{"compound": "MgHgZn2S4", "space_group": "I-42m", "system": "interstitial Na", "method": "r2SCAN, against HSE06's band edges", "donor depth below Ec [eV]": 0.35, "min(ET − EV, EC − ET) for the deepest defect level [eV]": 0.35}
{"compound": "Hf7O16Si", "space_group": "#1", "system": "vanadium incorporated on the Hf sublattice", "method": "r2SCAN, against HSE06's band edges", "donor depth below Ec [eV]": 3.87, "acceptor ionisation energy (EA − EV) [eV]": 3.04, "min(ET − EV, EC − ET) for the deepest defect level [eV]": 3.04}
{"compound": "Lu3ScS6", "space_group": "R3", "system": "Mg on Lu's site", "method": "r2SCAN, against HSE06's band edges", "donor depth below Ec [eV]": 2.69, "acceptor ionisation energy (EA − EV) [eV]": 0.51, "min(ET − EV, EC − ET) for the deepest defect level [eV]": 0.51}
{"compound": "ordered AgInTe1.5Se0.5", "space_group": "#5", "system": "Mg_i", "method": "r2SCAN+rVV10, against HSE06's band edges", "donor depth below Ec [eV]": 0.08, "min(ET − EV, EC − ET) for the deepest defect level [eV]": 0.08}
{"compound": "CdHg2SeTe2", "space_group": "#36", "system": "F_i", "method": "r2SCAN+rVV10, against HSE06's band edges", "donor depth below Ec [eV]": 0.36, "acceptor ionisation energy (EA − EV) [eV]": 0.12, "min(ET − EV, EC − ET) for the deepest defect level [eV]": 0.12}
{"compound": "Al2GeMgN4", "space_group": "#121", "system": "Li_i", "method": "a hydrogen-like model (on r2SCAN's band mass)", "remark": "a hydrogen-like estimate", "donor depth below Ec [eV]": 0.07, "min(ET − EV, EC − ET) for the deepest defect level [eV]": 0.07}
{"compound": "y-yttrium disilicate", "system": "S_i", "method": "r2SCAN, against HSE06's band edges", "donor depth below Ec [eV]": 4.71, "acceptor ionisation energy (EA − EV) [eV]": 3.66, "min(ET − EV, EC − ET) for the deepest defect level [eV]": 3.41}
{"compound": "ordered InTe0.5S2.5", "space_group": "#1", "system": "Cu_i", "method": "r2SCAN+rVV10, against HSE06's band edges", "donor depth below Ec [eV]": 1.07, "acceptor ionisation energy (EA − EV) [eV]": 1.53, "min(ET − EV, EC − ET) for the deepest defect level [eV]": 1.07}
{"compound": "CsTlF4", "space_group": "Pbcm", "system": "Cr on Tl's site", "method": "r2SCAN, against HSE06's band edges", "donor depth below Ec [eV]": 1.95, "min(ET − EV, EC − ET) for the deepest defect level [eV]": 1.95, "defect-related photoluminescence (PL) peak energy [eV]": 1.27, "classical barrier for nonradiative carrier capture [eV]": 0.30}
{"compound": "BaCa2O3", "space_group": "#164", "system": "N_O", "method": "r2SCAN, against HSE06's band edges", "donor depth below Ec [eV]": 2.66, "acceptor ionisation energy (EA − EV) [eV]": 2.27, "min(ET − EV, EC − ET) for the deepest defect level [eV]": 1.60}
{"compound": "O11Sn4Sr4", "space_group": "#1", "system": "Na_i", "method": "r2SCAN, against HSE06's band edges", "donor depth below Ec [eV]": 0.64, "acceptor ionisation energy (EA − EV) [eV]": 1.29, "min(ET − EV, EC − ET) for the deepest defect level [eV]": 0.64}
{"compound": "Ba3La4O9", "space_group": "#146", "system": "Li_i", "method": "r2SCAN, against HSE06's band edges", "donor depth below Ec [eV]": 0.57, "min(ET − EV, EC − ET) for the deepest defect level [eV]": 0.57}